Computed values

crystal	case	method	remark	Cl 2p3/2 XPS binding energy referred to the vacuum level of the surface before adsorption and calibrated to a single measured peak [eV]
amorphous SiO2 with 4.1 OH per nm²	Cl atom (in Cl2Ta; bonded to Ta) of the adsorbed product of the step O-H* + (O)2TaCl3* → (O)3TaCl2* + HCl (earlier: TaCl5 binds at O-H and loses Cl as HCl, then the grafted group loses Cl as HCl to another O-H), coverage 0.69 per nm²	HSE06 ΔSCF on r2SCAN+rVV10 geometries	its lab check passed, but had no case like this; one small patch, and a learned potential made the glass; the surface is metastable, as it has a lower form; the product may have lower forms	205.83